stillwellite-type SrBPO5: calculated and measured properties

### Density
| source | value | notes |
|---|---|---|
| r2SCAN+rVV10 | 3.8 g/cm³ | calculated |
| r2SCAN | 3.75 g/cm³ | calculated |
| HSE06 | 3.73 g/cm³ | calculated |
| expt. | 3.699 g/cm³ | trigonal, X-ray density |
| expt. | 3.77 g/cm³ | trigonal, experimental density |